First-principles data

We ran PBE0 on Al4S4IClBr2 [P1] (remark: doubtful: it includes the strain energy of another functional's geometry) and found that its energy of mixing from Al2S2ClBr and Al2S2IBr in the Cm structure is -4.766 meV/atom.